Computed values

crystal & space group & case & method & remark & result \\
\hline
H2Cd2O3 & P-3m1, No. 164 & isolated sheet, 1-layer slab & LDA & - & electron affinity (EA) 3.07 eV \\
(10-11) LaC8 surface & P6/mmm, No. 191 & film thickness 12.7 Å & HISS+SOC & - & E_vac − EF 1.77 eV \\
(001) FeCo2 surface & C2/m, No. 12 & film thickness 7.9 Å & PBEsol & - & DOS within ~0.2 eV of EF 1.060 states/eV per atom; spin polarisation in the vicinity of the Fermi level -66.43 %; largest local magnetic moment (spin contribution) 2.644 Bohr magnetons \\
(001) TaW4Mo surface & P21/m, No. 11 & film thickness 15.5 Å & PBEsol & - & computed band gap Eg 0.00 eV \\
CrFe4Ir & F-43m, No. 216 & V(Cr)^{×}, supercell of 24 atoms & r2SCAN & doubtful: the cells may be in different spin or electronic states, so their differences needn't come from the stated change & DOS within ~0.4 eV of EF 1.205 states/eV per atom; spin polarisation in the vicinity of the Fermi level 16.58 %; net spin magnetisation per cell 46.06 Bohr magnetons; largest local magnetic moment (spin contribution) 2.590 Bohr magnetons \\
Y4GeBiTe2 & P2/m, No. 10 & - & PET-MAD-S 1.6 (machine-learned potential) & - & Debye temperature from elastic constants 247.9 K \\
Mg4IrCu & P4/mmm, No. 123 & - & PET-OMat-S (machine-learned potential) & - & lowest zone-centre optic mode frequency (negative when imaginary) 60.06 1/cm \\
In2Ga4PAs5 & P3m1 & - & DSH & - & computed largest energy gap near the Fermi level 0.999 eV; computed energy gap between occupied and unoccupied states 0.999 eV \\
(100) Fe4Pt2Pd3 surface & C2/m, No. 12 & film thickness 8.0 Å & PBEsol & - & DOS within ~0.2 eV of EF 1.059 states/eV per atom; spin polarisation in the vicinity of the Fermi level -65.21 %; largest local magnetic moment (spin contribution) 3.155 Bohr magnetons \\
Ba2LaTaO6 & R-3, No. 148 & Ca(Ta), on 1 of 4 sublattice sites & HSE06 & - & substitutional energy 9.91 eV \\
Na2Ba2UO2S4 & P-1, No. 2 & V(Ba)^{×}, supercell of 44 atoms & HSE06 & - & computed largest energy gap near the Fermi level 2.451 eV; computed energy gap between occupied and unoccupied states 2.451 eV \\
(10-10) ZrCu2Ga surface & P63/mmc, No. 194 & film thickness 3.6 Å & PBEsol & - & DOS within ~0.2 eV of EF 0.930 states/eV per atom \\
La3N2S & P-3m1, No. 164 & - & HSE06 & - & computed band gap Eg 0.00 eV \\
In3Ga2AlAs6 & P2 & Cd substituting for In (site 2 of 2), 1 in 6 & PBEsol & - & substitutional energy 0.78 eV \\
HgZn3S3Se & R3m & (11-20) surface, 7.8 Å film & r2SCAN & - & computed band gap Eg 2.04 eV \\
Mg7Au2In & I4/mmm & neutral In vacancy, 50-atom cell & HSE06 & - & DOS within ~0.4 eV of EF 0.338 states/eV per atom \\